Calculated properties

1. bare Cu(111), bis(diethylamino)silane adsorbed on a full inhibitor layer of aniline (bound by aniline → C6H6N* + ½ H2; 5.4 per nm²), 1.48 nm² cell: rev-vdW-DF2//r²SCAN+rVV10 (remark: not checked against measurements) E<sub>ads</sub> of the molecule (negative = bound) -0.50 eV
2. amorphous HfO<sub>2</sub> surface with an OH density of 6.7 nm⁻², tetrakis(dimethylamido)hafnium adsorbed on a full inhibitor layer of phenylphosphonic acid (bound by PhPO3H2 + OH* → PC6H5O3* + H* + H2O; 3.3 per nm²), 1.19 nm² cell: r²SCAN+rVV10 (remark: not checked against measurements; one patch of a glass that a learned potential made) E<sub>ads</sub> of the molecule (negative = bound) -1.02 eV